hexagonal lanthanum oxide (space group P-3m1), N_O–Sr_La complex, charge +3, spin 1/2, on the O site with 4 La at a mean 2.39 Å, about C1 symmetry, nucleus: La with 6 O at 2.36 to 2.60 Å and 1 N at 2.68 Å, 2.68 Å from the atom with the most spin, mean of 2 alike
functional: PBEsol on HSE06 geometries
remark: the isotropic part lacks core polarization
¹³⁹La isotropic hyperfine coupling constant: -10.2 MHz
¹³⁹La dipolar hyperfine term A_dip (A∥ = A_iso + 2A_dip): 1.29 MHz